First-principles data

Task: estimate the PBEsol result for InNi2Sn (P4/mmm, tetragonal) (at the lattice parameters of PdNi2Sn).
Answer: magnetic moment per atom 0.00 Bohr magnetons per atom

Task: estimate the HSEsol result for Ni9Cu2Ag (C2/m).
Answer: magnetic moment per atom 0.64 Bohr magnetons per atom

Task: estimate the rVV10 result for Ge2NiCl6 (P-3).
Answer: magnetic moment per atom 0.22 Bohr magnetons per atom

Task: estimate the PBEsol+SOC result for LaMnSbO6 (P312, trigonal).
Answer: magnetic moment per atom 0.33 Bohr magnetons per atom

Task: estimate the HSE03 result for τ-MnAl.
Answer: magnetic moment per atom 1.84 Bohr magnetons per atom

Q: What does r²SCAN+rVV10 give for CoNi3 (R-3m) (+0.8% biaxial strain in the (0001) plane)?
A: The magnetic moment per atom is 0.99 Bohr magnetons per atom.
As measured, unstrained CoNi3 (Fm-3m) has a saturation moment per atom of 0.9 μB (extrapolated to 0 K and infinite field, magnetic induction).

Q: What does r²SCAN+rVV10 give for CaOsO4 (I4_1/a, tetragonal)?
A: The magnetic moment per atom is 0.00 Bohr magnetons per atom.

Task: estimate the r²SCAN+rVV10 result for Co2Ni4In2BC (I4/mmm).
Answer: magnetic moment per atom 0.24 Bohr magnetons per atom